Calculated properties

| Crystal | Theory | Result |
|---|---|---|
| magnesium bromide (0001) (P3̄m1) grown on Ag₂GeS₃(010) (Cmc2₁) | r2SCAN+rVV10 with HSE06 band edges | VBO (MgBr₂ relative to Ag₂GeS₃) -1.92 eV; CBO (MgBr₂ relative to Ag₂GeS₃) 1.92 eV |
| magnesium fluoride (100) (P4₂/mnm) grown on InPS₄(100) (I4̄), fit 2 | r2SCAN+rVV10 with HSE06 band edges | VBO (MgF₂ relative to InPS₄) -4.06 eV; CBO (MgF₂ relative to InPS₄) 2.10 eV |
| molybdenum diselenide (0001) (P6₃/mmc) grown on ScAlN₂(100) (Pmc2₁) [wurtzite (11-20)] | r2SCAN+rVV10 with HSE06 band edges | VBO (MoSe₂ relative to ScAlN₂) -0.689 eV; CBO (MoSe₂ relative to ScAlN₂) -3.50 eV |
| lithium phosphate (100) (Pnma) grown on copper zinc silicon sulfide (110) (Pmn2₁) | r2SCAN+rVV10 with HSE06 band edges | VBO (Li₃PO₄ relative to Cu₂ZnSiS₄) -2.50 eV; CBO (Li₃PO₄ relative to Cu₂ZnSiS₄) 2.77 eV |